crystal & symmetry & system & theory & remark & result \\
\hline
Si(100)-(2×1), with one H on each dimer atom versus amorphous SiO2 with 4.1 OH per nm² & - & initial uptake of PH3 with no inhibitor, precursor at 10 Pa & transition-state theory on r²SCAN+rVV10 (no better than guessing on published processes) & this method missed its lab check on sticking probabilities; first steps on ideal surfaces, not a film's selectivity; one patch of a glass that a learned potential made; the limits are for a further step that takes 1 s or no time; the slab has a lower form; this approach missed its lab check on selectivity & lower bound on log10 of the ratio of the uptake rate on H-terminated Si to that on SiO$_2$ at 400 °C 3.8; lower bound on log10 of the ratio of the uptake rate on H-terminated Si to that on SiO$_2$ at 500 °C 1.9; lower bound on log10 of the ratio of the uptake rate on H-terminated Si to that on SiO$_2$ at 600 °C 0.2; upper limit of the log10 uptake rate ratio, H-terminated Si vs. SiO$_2$, at 400 °C 7.7; upper limit of the log10 uptake rate ratio, H-terminated Si vs. SiO$_2$, at 500 °C 7.8; upper limit of the log10 uptake rate ratio, H-terminated Si vs. SiO$_2$, at 600 °C 7.0 \\
amorphous Si3N4 with 4.3 NH2 and 4.3 NH per nm² & - & etch step (*N)SiF3 + HF(g) + H2O(g) → *NH + H2O(g) + SiF4(g) (HF breaking the last Si-N back bond, with H2O as the proton's relay; once the site has reacted with 2 HF; the site also has a dative bond to *NH2), at the Si that starts bonded to F at 1.61, F at 1.61, F at 1.63, N at 1.72 and N at 2.15 Å, whose 1.72 Å bond breaks, 1.16 nm² cell & HSE06-D3(BJ)//r²SCAN+rVV10 & r2SCAN+rVV10 missed its lab check on barriers; a higher saddle may lie on the way; its edge-sharing tetrahedra may be unusually reactive; one patch of a glass that a learned potential made; one site of one small amorphous model; the surface is metastable, as it has a lower form & activation energy E$_a$ with respect to the adsorbed reactant state 1.48 eV; barrier height relative to the separated reactants 0.39 eV; energy barrier for the back reaction from the adsorbed product complex 2.11 eV; overall energy barrier (largest increase from any state to a subsequent one, including desorption) 1.48 eV \\
amorphous InGaZnO4 & - & Zn atom (neighbours O at 1.90, 1.94, 2.10 and 2.17 Å; nearest metal Zn at 2.65 Å; 2.21 Å from the defect) at an O vacancy (charge +1; the missing O was bonded to 1 In, 1 Ga and 2 Zn; nearest metals Ga at 1.9 Å, Zn at 2.2 Å, Zn at 2.3 Å, In at 2.5 Å and Zn at 3.3 Å) & r2SCAN meta-GGA & not checked against measurements; a learned potential made the glass; it may ionize in a larger cell; the isotropic part lacks core polarization; this form is never the stable one in HSE06 & ⁶⁷Zn isotropic hyperfine parameter A$_{iso}$ 17.4 MHz; principal ⁶⁷Zn HFCC (smallest in magnitude) 14.6 MHz; ⁶⁷Zn hyperfine tensor eigenvalue of second-largest magnitude 17.7 MHz; largest-magnitude principal value of the ⁶⁷Zn hyperfine tensor 19.9 MHz \\
bulk GaN (P63mc) in which germanium occupies 2.78% of the nitrogen positions (impurity density 1.2×10²¹ cm⁻³) & - & periodic dopants in charge state q = 0, undoped lattice parameters from r2SCAN, w/o SOC & LAK on r²SCAN geometries & not checked against measurements & M$_{tot}$ per dopant 1 μB; spin magnetic moment at the Ge site 0.29 μB; magnetic moment on the neighbours of Ge 0.15 μB \\
zinc-blende GaP & - & tungsten at the gallium position, lowest-energy configuration for each charge state & r2SCAN meta-GGA & not checked against measurements & E(0/−1) - E$_{VBM}$ 1.20 eV; pressure coefficient of the energy separation from the VBM up to the (0/-1) level -8 meV/GPa; shift per unit pressure of the (0/-1) trap depth measured from the conduction band edge, E$_C$ − E$_T$ -11 meV/GPa \\
MgF2(110) & - & ligand transfer F* + SiHCl(CH3)2 → Cl* + SiHF(CH3)2, which hands Cl to a top Mg atom (originally bonded to 5 F), 1.58 nm² cell & ωB97M-V//r²SCAN+rVV10 & not checked against measurements & energy of adsorption before the reaction step (negative if bound) -0.99 eV; reaction energy from the separated reactants to the adsorbed products, before desorption -0.63 eV \\
nitrogen vacancy in an O-excess (4.0 nm⁻²) stack of amorphous SiO$_2$ between TaN(001) electrodes & - & electrode side of interface 1, 4.4 Å from the interface, 6 Ta neighbours, 8.0×10¹³ /cm² & LAK & one site in one model; not checked against measurements & E^f at E$_F$ of the metal electrode, vs. N$_2$ molecules -0.28 eV \\
hydrogenated amorphous silicon carbonitride (SiCN:H) with 39% H (modelled as Si36N22C28H54) & - & reaction Si-CH3 + H2O → Si-OH + CH4 of one molecule with one Si-CH3 bond, at one 1.85 Å bond picked for a low product, with the attacked Si bonded to 2 N and 2 C, and the leaving C to 3 H and 1 Si at angles of 108°, 110° and 114° to the bond & PBE0-D3(BJ) on r²SCAN+rVV10 geometries & not checked against measurements; the glass is a bond-switching model & energy of the unreacted molecule adjacent to the bond vs. the isolated molecule and guest-free glass -0.40 eV \\
a-In–Ga–Zn–O with cation ratio In:Ga:Zn = 3:1:2 & - & O atom (bonded to 2 In and 2 Zn; 3.44 Å from the defect) at interstitial H (charge -1; as a hydroxyl; nearest metals Zn at 2.3 Å, Ga at 2.4 Å, Zn at 2.7 Å, In at 2.8 Å and Ga at 2.8 Å) & LAK on r²SCAN geometries & such values missed their lab check; a learned potential made the glass; it may ionize in a larger cell; metals trap two of the electrons, and in HSE06 such forms are almost never as stable as charge +1; includes a lasting rearrangement of the glass & NQCC C_Q for ¹⁷O -2.08 MHz \\
amorphous ternary oxide containing indium and gallium in a mole ratio of 3 to 1 & - & O atom (bonded to 4 In at 2.16 to 2.30 Å), defect-free, melt-quenched sample 3 & r2SCAN meta-GGA & such values missed their lab check; a learned potential made the glass & NQCC C_Q for ¹⁷O 1.53 MHz; electric-field-gradient (EFG) asymmetry η 0.67 \\
cubic Sc$_2$O$_3$ & - & migration of the copper interstitial, path: the lowest for long-range travel, charge +1 & DFT (PBEsol) & a rival form or path lies close; not checked against measurements & lowest principal value of the migration dipole tensor, P$_{saddle}$ − ⟨P$_{ground}$⟩ with the ground state averaged over its orientations (positive when it dilates the lattice) -4.6 eV; middle principal value of the elastic dipole difference between the transition state and the orientational average of the ground state, positive for expansion 2.6 eV; largest principal value of the saddle-point elastic dipole tensor relative to the orientationally averaged ground-state dipole tensor (positive for lattice expansion) 3.9 eV \\
the reaction CH2OH* → HCHO* + H* on Mo/N-terminated β-Mo2N(001) & - & - & harmonic transition-state theory on RPBE//rev-vdW-DF2 & the program warned about an electronic state & log10(k$_f$/s⁻¹) at 200 °C 7.0; log10(k$_f$/s⁻¹) at 300 °C 8.0; log10(k$_f$/s⁻¹) at 400 °C 8.7 \\
gaseous AuMe(NCMe) & - & NCMe: acetonitrile & PBE0-D3(BJ) & - & R(Au-C), central atom-ligand 2.013 angstrom; R(Au-N), central atom-ligand 2.035 angstrom; IAO charge on the central Au 0.31 e; atoms-in-molecules (AIM) charge of the central Au atom 0.16 e \\
isolated system of one neutral scandium atom and one neutral tellurium atom & - & unrestricted formalism, lowest electronic state obtained & scalar-relativistic r²SCAN & - & ⟨S²⟩ at 0.6 Å 0.76; ⟨S²⟩ at 0.7 Å 0.76; ⟨S²⟩ at 0.8 Å 0.76; ⟨S²⟩ at 0.9 Å 0.75; ⟨S²⟩ at 1 Å 0.75; ⟨S²⟩ at 1.1 Å 3.76 \\
aqueous cleavage of the Si-O bond of Si(OSi(OH)3)(OH)2-OSi(OH)3 (a cluster model of SiO2) by water & - & neat H₂O, 3 added explicit H₂O, associative route other than the lowest-lying one located & r²SCAN-D4/SMD//B3LYP-D4 & this method missed its lab check & ΔG‡(25 °C, largest rise from reactants or any earlier minimum) 79.5 kJ/mol \\
amorphous Ga$_2$O$_3$ & - & O atom (bonded to 3 Ga; 2.99 Å from the defect) at an O vacancy holding one H (charge -1; as H on metal; the missing O was bonded to 3 Ga; nearest metals Ga at 1.5 Å, Ga at 1.7 Å, Ga at 2.2 Å, Ga at 2.9 Å and Ga at 3.4 Å) & r2SCAN meta-GGA & such values missed their lab check; a learned potential made the glass; metals trap two of the electrons, and in HSE06 such forms are almost never as stable as charge +1; includes a lasting rearrangement of the glass & NQCC C_Q for ¹⁷O 3.43 MHz; electric-field-gradient (EFG) asymmetry η 0.41 \\
AlCl₂F(a) → AlCl₂(a) + F(a) on NiAl(110)-Al/Ni & - & - & r²SCAN+rVV10//rev-vdW-DF2 & this method puts whole depositions too far uphill & reaction energy at infinite separation of the adsorbed species 0.73 eV \\
a-HfO$_2$ (6.7 OH/nm²) & - & reaction O-H* + AsH3 → O-AsH2* + H2, in-plane cell area 1.19 nm² & optB88-vdW//r²SCAN+rVV10 & r2SCAN+rVV10 missed its lab check on barriers; a lower path may exist; one patch of a glass that a learned potential made & reaction barrier from the adsorbed state 2.28 eV; TS energy relative to separated reactants 1.74 eV \\
Ge(111), with one Br on each top Ge atom & - & etch step (*Ge)3GeBr + HBr(g) → (*Ge)2GeBr2 + *GeH (HBr breaking the Ge-Ge back bond), 1.25 nm² cell & HSE06-D3(BJ)//r²SCAN+rVV10 with a ωB97M-V cluster correction & r2SCAN+rVV10 missed its lab check on barriers & activation energy E$_a$ with respect to the adsorbed reactant state 3.65 eV; barrier height relative to the separated reactants 3.45 eV; backward activation energy E$_a$,b 1.61 eV; overall activation energy (maximum energy increase from any state to any subsequent state) 3.65 eV \\
molybdenum silicide (MoSi$_2$) & - & (3 2 -1) surface, C11b structure, unreconstructed, vicinal to (110), second lowest-energy edge termination in PBEsol at midway chemical potentials, whose least coordinated atom is Si with 5 neighbours, with 1 more Si atom per period than the crystal and its terraces would have & DFT (PBEsol) & not checked against measurements & work function φ 4.72 eV \\
gaseous AlH2Cl & - & 10 Pa diluted in 100 Pa N$_2$ & unimolecular rate theory on r²SCAN-D4//PBE0-D3(BJ) & the same calculation in ωB97M-V missed its lab check on main-group rates & base-10 logarithm of the total one-step unimolecular dissociation rate in s⁻¹ at 100 °C -29.1; base-10 logarithm of the total one-step unimolecular dissociation rate in s⁻¹ at 200 °C -20.5; base-10 logarithm of the total one-step unimolecular dissociation rate in s⁻¹ at 300 °C -14.9; base-10 logarithm of the total one-step unimolecular dissociation rate in s⁻¹ at 400 °C -11.0 \\
the aqueous equilibrium [Sn(OH)4(H2O)2] + HF ⇌ [SnF(OH)3(H2O)2] + H2O & - & - & ωB97M-V/SMD//B3LYP-D4 with no outer waters & not checked against measurements, and ωB97M-V/SMD's mean absolute error on binding constants is 8.1 log units & decadic logarithm of K$_{eq}$ at 25 °C 8.4; ΔG° of reaction at 25 °C -48.2 kJ/mol \\
cluster of 5 Bi atoms on the bare (0001) surface of α-Al$_2$O$_3$ & - & before reaction with the surface & DFT (PBEsol) & the same calculation in r2SCAN+rVV10 missed its lab check; the flat form isn't level & energy of the heaped or upright form less the flat-lying form -0.24 eV \\
perovskite SrTiO3 with 3 Ca for Sr in 8 formula units & - & one quasi-random cell, stress-free & HSE06 on r²SCAN+rVV10 geometries & not checked against measurements; the perovskite cell's tilts and polarity may come from its cation order & formation energy relative to 0.625 perovskite SrTiO$_3$ + 0.375 perovskite CaTiO$_3$ 59.7 meV per formula unit \\
gaseous OsOCl⁻ & - & singlet, anion of: chlorooxoosmium & r²SCAN-D4//ωB97X-D3(BJ) & - & triplet energy relative to the singlet (without ZPE) 0.29 eV; E$_{el}$(S = 2) − E$_{el}$(S = 0) 0.83 eV \\
the gas-phase dissociative ionization e⁻ + AuMe(NH3) → AuMe⁺ + NH3 + 2 e⁻ & - & - & B2GP-PLYP-D3(BJ)//ωB97X-D3(BJ) & not checked against measurements & thermodynamic threshold energy at 0 K 10.72 eV \\
SiMe3F adsorbed on bare anatase TiO2(101) & - & coverage 0.86 per nm², reacted: split into SiC3H9 (on O) and F (on Ti), 1 Si-F bond opened & r²SCAN+rVV10 & not checked against measurements; other products may be lower & reactive chemisorption energy, gas-phase reference (negative = exothermic) -1.19 eV \\
HfO$_2$/SiO$_2$/Si(001) stack with Al doping in the dielectric & - & Si dangling bond (backed by three Si) (charge 0; spin moment 1 μB; 0.7 Å into the Si from the Si/SiO2 interface at the channel's upper face; nearest its centre are Si at 0.0 Å, Si at 2.3 Å and Si at 2.3 Å) in a stack & PBEsol on HSE06 geometries & atoms' shifts narrowly missed their lab check; one small model of the interface & Si 2p ΔBE due to the defect (initial state, single atom, r = 4.1 Å from the defect centre) 0.01 eV \\
Cd-doped zinc-blende ZnO (4.17% of cations replaced) & - & fully relaxed, single Zn$_{46}$Cd$_2$O$_{48}$ SQS & r²SCAN+rVV10 & not checked against measurements & unit-cell parameter a 4.559 angstrom \\
diamond cubic Si & Fd-3m & C on Si's site next to interstitial H, charge 0, C3v symmetry, atom: the defect's H, with 1 C as neighbours & r2SCAN meta-GGA & - & largest eigenvalue of the on-site force-constant matrix (all other atoms held fixed) 22.2 eV/Å²; on-site force constant along the intermediate principal axis (all other atoms fixed) 3.08 eV/Å²; lowest eigenvalue of the single-atom Hessian (all other atoms frozen) 3.07 eV/Å²; ΔZPE (H − D, harmonic approximation) 75 meV \\
the reaction HCOOH* → HCO* + OH* on Ru(10-15) precovered with 0.6 cymene per nm² & - & 1.69 nm² cell, cymene: p-cymene & r²SCAN+rVV10//rev-vdW-DF2 & the same calculation in rev-vdW-DF2 missed its lab check on clean surfaces' barriers; the search may have missed a lower arrangement of the layer; any barrier to entering the layer is left out & transition-state energy referenced to the vapour-phase reactant -1.07 eV \\
the gas-phase reaction SiMe2Cl2 + NH3 → SiMeCl2(NH2) + CH4 & - & - & transition-state theory on ωB97M(2)//PBE0-D3(BJ) & not checked against measurements; the barrier from the reactants' complex may be much higher & log10 of the rate per molecule in s⁻¹ at a co-reactant partial pressure of 100 Pa and 200 °C -20.4; log10 of the rate per molecule in s⁻¹ at a co-reactant partial pressure of 100 Pa and 300 °C -16.4; log10 of the rate per molecule in s⁻¹ at a co-reactant partial pressure of 100 Pa and 400 °C -13.5 \\